First-principles data

(Mn_Ti–V_O) defect associate at the 180° domain wall lying in the (100) plane of tetragonal BaTiO₃, with a and b clamped to SrTiO3, charge 0, defect at (0.5, 0.5, 0.5) and (0.5, 0.5, 0) of the non-polar parent's cell, one defect per 65 Å² of wall, wall moving held flat
functional: PBEsol on r²SCAN+rVV10 geometries
remark: not checked against measurements; one structure has almost no gap; the spin state differs between the structures; the defect partly reverses its neighbours
Ea for the wall step through the defect, easier direction: 0.131 eV
domain-wall step barrier through the defect, harder direction: 0.138 eV
overall barrier to wall passage through the defect, lower-barrier direction: 0.382 eV
highest overall energy barrier for domain-wall motion past the defect in the harder direction: 0.385 eV